Computed values

[DD-r2SCAN] 4H-SiC (space group P63mc), Mg on Si's site next to interstitial O, in its lowest form at each charge (remark: not checked against measurements): Ω_rel for q = -2 with EF at the valence-band maximum = 17.4 Å³, relaxation volume for q = -2, EF at the CBM = 16.5 Å³, formation energy shift per percent of tensile biaxial (001) strain, q = -2, at EF = EV = -457 meV/%, lowest slope of formation energy vs. tensile strain among defect orientations, uniaxial stress along [100], charge -2, Fermi level at the valence band maximum = -277 meV/%, maximum strain derivative of the defect formation energy over orientations, uniaxial tension along [100], charge state -2, Fermi level at the VBM = -123 meV/%
[DFT (r2SCAN)] cobalt monosilicide (CoSi) (space group P2₁3, #198), V_Si–H complex, H coordinated by 3 Co (remark: rough, from a coarse k-mesh): defect relaxation volume = -1.3 Å³
[DFT (r2SCAN)] monoclinic hafnia (space group P2₁/c, #14), pair made of a Si dopant on a Hf site and a Nb dopant on a Hf site (Si_Hf–Nb_Hf), ground-state structure at each charge state q (remark: not checked against measurements): Ω_rel for q = +1 with EF at the valence-band maximum = -4.5 Å³, relaxation volume for q = +1, EF at the CBM = -3.6 Å³, formation energy shift per percent of tensile biaxial (001) strain, q = +1, at EF = EV = 156 meV/%, strain coefficient of the formation energy for uniaxial stress along [100], tension positive, charge state q = +1, EF = VBM = 27 meV/%
[DFT (r2SCAN)] theta-Al2O3 (space group C2/m), Mg on Al's site next to N on O's site, in its lowest form at each charge (remark: the pair may not be bound; not checked against measurements): Ω_rel for q = -1 with EF at the valence-band maximum = 7.8 Å³, relaxation volume for q = -1, EF at the CBM = 0.6 Å³
[DFT (r2SCAN)] alpha-quartz SiO2 (space group P3221), C on O's site next to interstitial Li, in its lowest form at each charge (remark: not checked against measurements): Ω_rel for q = -1 with EF at the valence-band maximum = 14.4 Å³, relaxation volume for q = -1, EF at the CBM = -0.5 Å³, formation energy shift per percent of tensile biaxial (001) strain, q = -1, at EF = EV = -59 meV/%, lowest slope of formation energy vs. tensile strain among defect orientations, uniaxial stress along [100], charge -1, Fermi level at the valence band maximum = -51 meV/%, maximum strain derivative of the defect formation energy over orientations, uniaxial tension along [100], charge state -1, Fermi level at the VBM = -8 meV/%
[DFT (r2SCAN)] monoclinic zirconium dioxide (space group P2₁/c, #14), pair made of an Y dopant on a Zr site and a Mg dopant on a Zr site (Y_Zr–Mg_Zr), ground-state structure at each charge state q (remark: not checked against measurements): relaxation volume of the defect with charge 0 = 6.8 Å³
[DFT (r2SCAN)] cubic boron arsenide (space group F4̄3m, #216), Cr dopant on a B site (Cr_B), ground-state structure at each charge state q (remark: not checked against measurements): relaxation volume of the defect with charge 0 = 15.8 Å³, lowest (most negative or least positive) strain derivative of the formation energy among defect orientations, (001) biaxial tension, q = 0 = -265 meV/%, maximum dE_f/dε over defect orientations for biaxial tensile strain in the (001) plane, charge state 0 = -188 meV/%, strain derivative of the defect formation energy for uniaxial stress along [110] (tensile strain positive), charge state 0, minimum over defect orientations = -194 meV/%, strain derivative of the defect formation energy for uniaxial stress along [110] (tensile strain positive), charge state 0, maximum over defect orientations = -67 meV/%
[DD-r2SCAN] aluminum nitride (AlN), pair made of a Mg dopant on an Al site and a Be dopant on an Al site (Mg_Al–Be_Al), ground-state structure at each charge state q (remark: not checked against measurements): Ω_rel for q = -1 with EF at the valence-band maximum = 1.2 Å³, relaxation volume for q = -1, EF at the CBM = -5.8 Å³, formation energy shift per percent of tensile biaxial (001) strain, q = -1, at EF = EV = -176 meV/%, lowest slope of formation energy vs. tensile strain among defect orientations, uniaxial stress along [100], charge -1, Fermi level at the valence band maximum = -65 meV/%, maximum strain derivative of the defect formation energy over orientations, uniaxial tension along [100], charge state -1, Fermi level at the VBM = -58 meV/%
[HSEsol] magnesium oxide (MgO), pair made of a Li dopant on a Mg site and a Li dopant on a Mg site (Li_Mg–Li_Mg), ground-state structure at each charge state q (remark: the pair may not be bound; not checked against measurements): Ω_rel for q = -2 with EF at the valence-band maximum = 2.0 Å³, relaxation volume for q = -2, EF at the CBM = -18.3 Å³, lowest (most negative or least positive) strain derivative of the formation energy among defect orientations, (001) biaxial tension, charge state -2, Fermi level at the valence band maximum = -34 meV/%, biaxial strain coefficient of the defect formation energy ((001) plane, tensile positive), highest value over all orientations, charge state -2, Fermi energy at the valence-band edge = -29 meV/%, lowest slope of formation energy vs. tensile strain among defect orientations, uniaxial stress along [110], charge -2, Fermi level at the valence band maximum = -16 meV/%, maximum strain derivative of the defect formation energy over orientations, uniaxial tension along [110], charge state -2, Fermi level at the VBM = -13 meV/%
[DD-r2SCAN] gallium antimonide (GaSb), pair made of a Zn dopant on a Ga site and a Te dopant on a Sb site (Zn_Ga–Te_Sb), ground-state structure at each charge state q (remark: not checked against measurements): relaxation volume of the defect with charge 0 = 1.4 Å³, slope of the defect formation energy versus biaxial strain in the (001) plane (tensile positive) for charge state 0 = -5 meV/%, strain derivative of the defect formation energy for uniaxial stress along [110] (tensile strain positive), charge state 0, minimum over defect orientations = -4 meV/%, strain derivative of the defect formation energy for uniaxial stress along [110] (tensile strain positive), charge state 0, maximum over defect orientations = -1 meV/%
[hybrid DFT (HSE06)] bixbyite In2O3 (space group Ia-3), Mo on In's site next to Zn on In's site, in its lowest form at each charge (remark: not checked against measurements): Ω_rel for q = +2 with EF at the valence-band maximum = -3.9 Å³, relaxation volume for q = +2, EF at the CBM = 8.0 Å³, lowest (most negative or least positive) strain derivative of the formation energy among defect orientations, (001) biaxial tension, charge state +2, Fermi level at the valence band maximum = 12 meV/%, biaxial strain coefficient of the defect formation energy ((001) plane, tensile positive), highest value over all orientations, charge state +2, Fermi energy at the valence-band edge = 65 meV/%, lowest slope of formation energy vs. tensile strain among defect orientations, uniaxial stress along [110], charge +2, Fermi level at the valence band maximum = -18 meV/%, maximum strain derivative of the defect formation energy over orientations, uniaxial tension along [110], charge state +2, Fermi level at the VBM = 33 meV/%
[DFT (r2SCAN)] wurtzite ZnO (space group P63mc), Ag on Zn's site next to S on O's site, in its lowest form at each charge (remark: not checked against measurements): relaxation volume of the defect with charge 0 = 17.2 Å³, slope of the defect formation energy versus biaxial strain in the (001) plane (tensile positive) for charge state 0 = -241 meV/%, slope of defect formation energy vs. axial tensile strain, uniaxial stress in the [100] direction, q = 0 = -63 meV/%
[hybrid DFT (HSE06)] rhombohedral LAO, pair made of a Ca dopant on a La site and a Ca dopant on a La site (Ca_La–Ca_La), ground-state structure at each charge state q (remark: rough, as the host's stress is far from linear; not checked against measurements): Ω_rel for q = -1 with EF at the valence-band maximum = -3.6 Å³, relaxation volume for q = -1, EF at the CBM = -2.2 Å³
[DFT (r2SCAN)] sinoite (disilicon dinitride oxide), pair made of a F dopant on an O site and a F dopant on an O site (F_O–F_O), ground-state structure at each charge state q (remark: not checked against measurements): relaxation volume of the defect with charge 0 = -4.3 Å³, slope of the defect formation energy versus biaxial strain in the (001) plane (tensile positive) for charge state 0 = 144 meV/%, slope of defect formation energy vs. axial tensile strain, uniaxial stress in the [100] direction, q = 0 = 136 meV/%
[DFT (r2SCAN)] gallium nitride (GaN), pair made of interstitial H and a Fe dopant on a Ga site (Hᵢ–Fe_Ga), ground-state structure at each charge state q (remark: not checked against measurements): Ω_rel for q = +1 with EF at the valence-band maximum = 7.2 Å³, relaxation volume for q = +1, EF at the CBM = 12.9 Å³, formation energy shift per percent of tensile biaxial (001) strain, q = +1, at EF = EV = -168 meV/%, strain coefficient of the formation energy for uniaxial stress along [100], tension positive, charge state q = +1, EF = VBM = -57 meV/%
[DFT (r2SCAN)] cubic zirconium nitride, pair made of the Zr vacancy and a Ni dopant on a Zr site (V_Zr–Ni_Zr), at the lowest point of the migration energy curve (remark: a rival form or path lies close; not checked against measurements): defect relaxation volume = -3.8 Å³
[hybrid DFT (HSE06)] β-Si3N4 (space group P63/m), Ti on Si's site next to interstitial H, in its lowest form at each charge (remark: not checked against measurements): relaxation volume of the defect with charge 0 = 10.3 Å³
[hybrid DFT (HSE06)] hexagonal lanthana, pair made of a Ge dopant on a La site and an Al dopant on a La site (Ge_La–Al_La), ground-state structure at each charge state q (remark: depends on the cell's size; an unsure charge correction; not checked against measurements): Ω_rel for q = -3 with EF at the valence-band maximum = 12.3 Å³, relaxation volume for q = -3, EF at the CBM = 9.8 Å³
[DFT (r2SCAN)] zinc telluride (ZnTe), P dopant on a Te site (P_Te), ground-state structure at each charge state q (remark: not checked against measurements): Ω_rel for q = -1 with EF at the valence-band maximum = -21.5 Å³, relaxation volume for q = -1, EF at the CBM = -37.7 Å³, formation energy shift per percent of tensile biaxial (001) strain, q = -1, at EF = EV = 61 meV/%, strain coefficient of the formation energy for uniaxial stress along [110], tension positive, charge state q = -1, EF = VBM = 30 meV/%
[DFT (r2SCAN)] platinum dialuminide (PtAl₂) (space group Fm3̄m, #225), V_Al–Br complex, Br with 4 Pt and 6 Al neighbors (remark: rough, from a coarse k-mesh): defect relaxation volume = 10.4 Å³
[DD-r2SCAN] cubic yttria (space group Ia3̄, #206), pair made of a Zr dopant on an Y site and a F dopant on an O site (Zr_Y–F_O), ground-state structure at each charge state q (remark: not checked against measurements): Ω_rel for q = -1 with EF at the valence-band maximum = 3.5 Å³, relaxation volume for q = -1, EF at the CBM = -1.1 Å³
[DFT (r2SCAN)] WSi2 (space group I4/mmm), interstitial F, most stable site, F next to 1 Si and 1 W (remark: rough, from a coarse k-mesh): defect relaxation volume = 16.6 Å³
[DFT (r2SCAN)] ditungsten carbide (W₂C) (space group P3̄1m, #162), interstitial Cl diffusion, highest-energy transition state of (001) in-plane migration, Cl with 6 W and 5 C neighbors (remark: rough, from a coarse k-mesh): defect relaxation volume = 15.5 Å³
[DFT (r2SCAN)] zirconium silicate (ZrSiO₄) (space group I4₁/amd, #141), interstitial H (Hᵢ), at the lowest point of the migration energy curve (remark: not checked against measurements): Ω_rel for q = -1 with EF at the valence-band maximum = 2.9 Å³, relaxation volume for q = -1, EF at the CBM = -1.5 Å³
[DFT (r2SCAN)] calcium disilicide (CaSi₂) (space group R3̄m, #166), pair made of the Ca vacancy and interstitial O (V_Ca–Oᵢ), in a hole beside the vacant site (remark: probably only metastable against splitting into two defects): relaxation volume in a 192-site supercell = 3.8 Å³, d_min(defect–Si) = 1.63 angstrom, O–vacancy-centre distance = 2.46 angstrom, Bader net charge of the oxygen atom forming the defect = -1.60 e
[hybrid DFT (HSE06)] rutile GeO2 (space group P42/mnm), Ga on Ge's site next to Si on Ge's site, in its lowest form at each charge (remark: not checked against measurements): Ω_rel for q = -1 with EF at the valence-band maximum = -1.6 Å³, relaxation volume for q = -1, EF at the CBM = -10.1 Å³, formation energy shift per percent of tensile biaxial (001) strain, q = -1, at EF = EV = 21 meV/%, strain coefficient of the formation energy for uniaxial stress along [100], tension positive, charge state q = -1, EF = VBM = 6 meV/%
[DFT-PBEsol] cubic Sc2O3 (space group Ia-3), Al on Sc's site next to a vacancy of Sc, in the lowest form on its migration path (remark: a rival form or path lies close; the pair may not be bound; not checked against measurements): Ω_rel for q = -3 with EF at the valence-band maximum = 2.5 Å³, relaxation volume for q = -3, EF at the CBM = -0.4 Å³
[DFT (r2SCAN)] zirconium trialuminide (Al₃Zr) (space group I4/mmm, #139), substitutional H (H_Al) in the off-centre configuration, 4d Wyckoff site of Al, ZrAl3 structure type, Pearson symbol tI16 (remark: another form may be the real one): relaxation volume in a 200-site supercell = -0.5 Å³, d_min(defect–Al) = 1.87 angstrom, distance of the H defect atom from the centre of its site = 1.44 angstrom, Bader net charge of the hydrogen atom forming the defect = -0.75 e
[DFT (r2SCAN)] silicon (Si), Sb-vacancy complex (V_Si–Sb_Si), ground-state structure at each charge state q (remark: the spin is unsure): Ω_rel for q = +1 with EF at the valence-band maximum = -4.2 Å³, relaxation volume for q = +1, EF at the CBM = -7.1 Å³, lowest (most negative or least positive) strain derivative of the formation energy among defect orientations, (001) biaxial tension, charge state +1, Fermi level at the valence band maximum = -33 meV/%, biaxial strain coefficient of the defect formation energy ((001) plane, tensile positive), highest value over all orientations, charge state +1, Fermi energy at the valence-band edge = 164 meV/%, lowest slope of formation energy vs. tensile strain among defect orientations, uniaxial stress along [110], charge +1, Fermi level at the valence band maximum = -46 meV/%, maximum strain derivative of the defect formation energy over orientations, uniaxial tension along [110], charge state +1, Fermi level at the VBM = 117 meV/%
[DD-r2SCAN] beta-gallium(III) oxide (space group C2/m, #12), pair made of a Ge dopant on a Ga site and a C dopant on an O site (Ge_Ga–C_O), ground-state structure at each charge state q (remark: not checked against measurements): Ω_rel for q = -1 with EF at the valence-band maximum = 7.7 Å³, relaxation volume for q = -1, EF at the CBM = 0.5 Å³, formation energy shift per percent of tensile biaxial (001) strain, q = -1, at EF = EV = -159 meV/%, strain coefficient of the formation energy for uniaxial stress along [100], tension positive, charge state q = -1, EF = VBM = -67 meV/%
[DD-r2SCAN] gallium arsenide (GaAs), Au dopant on a Ga site (Au_Ga), ground-state structure at each charge state q: Ω_rel for q = -1 with EF at the valence-band maximum = 4.2 Å³, relaxation volume for q = -1, EF at the CBM = -14.0 Å³, lowest (most negative or least positive) strain derivative of the formation energy among defect orientations, (001) biaxial tension, charge state -1, Fermi level at the valence band maximum = -91 meV/%, biaxial strain coefficient of the defect formation energy ((001) plane, tensile positive), highest value over all orientations, charge state -1, Fermi energy at the valence-band edge = 12 meV/%, lowest slope of formation energy vs. tensile strain among defect orientations, uniaxial stress along [110], charge -1, Fermi level at the valence band maximum = -45 meV/%, maximum strain derivative of the defect formation energy over orientations, uniaxial tension along [110], charge state -1, Fermi level at the VBM = 6 meV/%
[DD-r2SCAN] HZO (HfZrO₄) (space group Pc, #7), pair made of a W dopant on a Hf site and an Al dopant on a Hf site (W_Hf–Al_Hf), alloy with ordered site occupancies, energetically preferred defect structure taken separately for each charge (remark: not checked against measurements): relaxation volume of the defect with charge 0 = -7.1 Å³